RuSi2 (Fm-3m), on the lattice of NiSi2 | r2SCAN | density of states at the Fermi energy: 0.658 states/eV per atom | average Fermi velocity: 6.043 10⁵ m/s